Task: estimate the harmonic transition-state theory on RPBE//rev-vdW-DF2 result for the reaction Co(CH2CHCH2)(CO)3* → Co(CO)3* + CH2CHCH2* on Si-terminated CoSi2(111) precovered with 6.1 Co per nm² (1.49 nm² cell) (remark: the barrier may be far too high, as the path may not begin at the reactant's lowest pose; a lower path, on which other bonds change too, may exist; only an estimate, as no saddle converged; may be too fast, as any rise to the separated fragments isn't counted).
Answer: log10 of the reactive uptake coefficient per gas-surface collision at T = 300 °C -7.9

Task: estimate the DFT-HSE06 result for vacancy-assisted diffusion of substitutional Zn on Ga sites in ZB GaAs (path: the lowest for long-range travel, charge -4) (remark: the pair may not be bound).
Answer: migration barrier E_m 2.04 eV